First-principles data

DFT (LDA) run on trigonal Ag3Co6Ru (P3m1, #156) (remark: doubtful: it includes the strain energy of another functional's geometry) finished: formation energy = 0.3 eV/atom
DFT-PBEsol run on tetragonal Ga2AuRh4Fe (P4/mmm, #123) finished: volume = 14 Å³/atom